Calculations on WC(101̄0) (P6̄m2)/ZrO₂(001) (P4₂/nmc) with r2SCAN+rVV10 (remark: this method failed a lab check: work of separation) yield a work per unit area to separate the interface into two free surfaces of 1.16 J/m^2.
Calculations on Sn(100) deposited on CaWO₄(112) with r2SCAN+rVV10 (remark: this method failed a lab check: a work of adhesion's change between two substrates) yield a reversible work per unit area to separate the interface into two free surfaces of 0.40 J/m^2, a W_adh (upper limit 2 × metal surface energy) of 0.40 J/m^2 and a contact angle (CA) of 109 deg.
With DFT (r2SCAN), we obtain for Ni₂Si/Si(110), with interfacial Zr an interfacial energy σ of 0.61 J/m^2.
With r2SCAN+rVV10 with HSE06 band edges, we obtain for Ag₂ZnSiS₄(010) (Pc) covered by PtGe₂(010) (Pnnm) (remark: this method failed a lab check: a barrier's change between two metals on one substrate) a barrier height Φ_Bn of 1.46 eV and a barrier height Φ_Bp of 1.52 eV.
Calculations on Ta₄N₅(100) (I4/m)/CaB₂O₄(101) (Pbcn) with r2SCAN+rVV10 yield a minimum atom–atom distance between film and substrate of 2.05 Å and an interfacial dipole of 0.50 eV.
Calculations on ScRe₂/α-Ga₂O₃(0001) with r2SCAN with HSE06 band edges (remark: this method failed its lab check) yield a barrier height Φ_Bn of 0.39 eV and a barrier height Φ_Bp of 4.23 eV.
With r2SCAN+rVV10, we obtain for Ni₃P(110) (I4̄)/BaHI(001) (P4/nmm) (remark: this method failed a lab check: work of separation) a work per unit area to separate the interface into two free surfaces of 0.43 J/m^2.
Calculations on Zn/diamond(111) with DFT (r2SCAN) yield an interfacial energy σ of 3.48 J/m^2.
With HSE06 + SOC, we obtain for the In₀.₈₇₅Al₀.₁₂₅As₀.₇₅Sb₀.₂₅/InGaAs (81.25% In) interface, coherently strained to (001)-oriented AlSb a CBO (second layer relative to the first layer) of -0.194 eV, a VBO (first layer relative to the second layer) of 0.058 eV, a computed bandgap of the first layer of 0.250 eV and a computed bandgap of the second layer of 0.114 eV.
With r2SCAN+rVV10 with HSE06 band edges, we obtain for P-3m1 Ge2As2Te5(0001) on Pnma SrY2O4(001) a VBO (film relative to the substrate) of 2.03 eV and a CBO (film relative to the substrate) of -2.82 eV.
With r2SCAN+rVV10, we obtain for Ru(101̄0) (P6₃/mmc)/PbF₄(001) (I4/mmm) a minimum atom–atom distance between film and substrate of 1.92 Å and an interfacial dipole of -3.57 eV.
Calculations on R-3m YOF(0001) on C2/c Y2GeO5(20-1) with r2SCAN+rVV10 yield a work per unit area to separate the interface into two free surfaces of 1.07 J/m^2, a minimum atom–atom distance between film and substrate of 2.21 Å and an interfacial dipole of -0.43 eV.
Calculations on Pd₃Sn(111) (Pm3̄m)/Ge₄As₂Te₇(0001) (R3̄m) with r2SCAN+rVV10 (remark: this method failed a lab check: work of separation) yield a work per unit area to separate the interface into two free surfaces of 1.09 J/m^2.
Calculations on amorphous SiO₂/largely crystalline HfO₂ with a layer of Pm oxide at 10.9×10¹⁴ cations/cm² with DFT (r2SCAN) (remark: a learned potential made the glass; this method failed its lab check) yield a ΔV_th of -0.833 V, a thickness increment Δt of 3.991 Å and a formation energy E_f per cation (crystalline oxide reference) of -0.249 eV.
With r2SCAN+rVV10, we obtain for P63/mmc Ru2B3(10-10) on Fdd2 PtF4(110) (remark: this method failed a lab check: work of separation) a work per unit area to separate the interface into two free surfaces of 3.17 J/m^2.
With r2SCAN with hybrid band edges, we obtain for the interface between a-Ti₀.₇Hf₀.₃O₂ and InSb (remark: a learned potential made the glass; this method failed its lab check) a ΔE_c (insulator minus the semiconductor) of 1.978 eV and a ΔE_v (barrier for holes from the semiconductor into the insulator) of 2.922 eV.
With r2SCAN+rVV10, we obtain for NaHoS₂(101̄4) (R3̄m)/ZnSiAs₂(110) (I4̄2d) a work per unit area to separate the interface into two free surfaces of 0.60 J/m^2, a minimum atom–atom distance between film and substrate of 2.26 Å and an interfacial dipole of -1.44 eV.
With DFT (r2SCAN), we obtain for a Ni₃Hf/a-Al₂O₃ stack (remark: a learned potential made the glass) a vacuum work function of the separated metal slab of 3.988 eV and an unrelaxed interfacial separation energy per unit area of 2.159 J/m^2.
With r2SCAN+rVV10, we obtain for the VTe₂/WSe₂ monolayer contact an unrelaxed separation energy per unit area of 0.284 J/m^2, a vertical separation d_z at the interface of 3.676 Å, a work function Φ of the contact of 4.835 eV and a vacuum level change (sheet-covered minus bare surface) of -0.031 eV.
With r2SCAN+rVV10 with HSE06 band edges, we obtain for PtS₂(0001) (P3̄m1) covered by LiPd(0001) (P6̄m2) (remark: this method failed a lab check: a barrier's change between two metals on one substrate) a barrier height Φ_Bn of 0.62 eV and a barrier height Φ_Bp of 0.58 eV.
Calculations on the Au(111)/HfS₂ monolayer contact with r2SCAN+rVV10 yield an unrelaxed separation energy per unit area of 0.538 J/m^2, a vertical separation d_z at the interface of 2.809 Å, a work function Φ of the contact of 5.305 eV and a vacuum level change (sheet-covered minus bare surface) of -0.174 eV.
Calculations on Tl3Ag on amorphous Al2O3 with DFT (r2SCAN) (remark: a learned potential made the glass; this method failed a lab check: effective work function on HfO₂) yield an effective work function (EWF) of 3.910 eV.
With r2SCAN+rVV10, we obtain for Nb₃S₄(101̄0) (P6₃/m)/ZrRu(110) (Pm3̄m) a work per unit area to separate the interface into two free surfaces of 2.60 J/m^2, a minimum atom–atom distance between film and substrate of 2.44 Å and a contact potential difference Φ(film) − Φ(substrate) of -0.72 eV.
With r2SCAN with HSE06 band edges, we obtain for YIn/In₂AsP(001) (remark: this method failed its lab check) a barrier height Φ_Bn of -0.44 eV and a barrier height Φ_Bp of 1.19 eV.